{"formula": "6-layer WSe2 stacked AbA BcB CaC BcB CaC AbA from bottom to top", "case": "bottom-up stacking notation, uppercase anions", "xc": "HSE06 on r2SCAN+rVV10 geometries", "remark": "not checked against measurements", "share of the valence band maximum on layer 6 from the bottom [%]": 7, "conduction band minimum relative to the vacuum above (at 0.56 of the way from Γ to K) [eV]": -3.679, "share of the conduction band minimum on layer 1 from the bottom [%]": 12, "share of the conduction band minimum on layer 2 from the bottom [%]": 23, "share of the conduction band minimum on layer 3 from the bottom [%]": 25, "share of the conduction band minimum on layer 4 from the bottom [%]": 26}
{"formula": "6-layer stack of BN in Ab Ca Ab Bc Ab Bc stacking", "case": "bottom-up stacking notation, uppercase anions", "xc": "HSE06 on r2SCAN+rVV10 geometries", "remark": "not checked against measurements", "share of the valence band maximum on layer 6 from the bottom [%]": 0.00, "conduction band minimum relative to the vacuum above (at M) [eV]": -0.894, "share of the conduction band minimum on layer 1 from the bottom [%]": 2, "share of the conduction band minimum on layer 2 from the bottom [%]": 12, "share of the conduction band minimum on layer 3 from the bottom [%]": 23, "share of the conduction band minimum on layer 4 from the bottom [%]": 45}
{"formula": "AbA CaC AbA CaC AbA BcB-stacked 6-layer MoS2", "case": "bottom-up stacking notation, uppercase anions", "xc": "HSE06 on r2SCAN+rVV10 geometries", "remark": "not checked against measurements", "share of the valence band maximum on layer 6 from the bottom [%]": 6, "conduction band minimum relative to the vacuum above (at K) [eV]": -4.320, "share of the conduction band minimum on layer 1 from the bottom [%]": 0.00, "share of the conduction band minimum on layer 2 from the bottom [%]": 50, "share of the conduction band minimum on layer 3 from the bottom [%]": 0.00, "share of the conduction band minimum on layer 4 from the bottom [%]": 50}